DFT results

1. AlHF adsorbate on the Al/Co-terminated CoAl(110) facet: rev-vdW-DF2 smallest bond length between Al of the adsorbate and Co of the surface 2.30 Å, shortest Al_ads–Al_surf distance 2.78 Å, smallest bond length between H of the adsorbate and Co of the surface 1.53 Å, d(Al–F) in the adsorbate 1.66 Å, d(Al–H) in the adsorbate 2.01 Å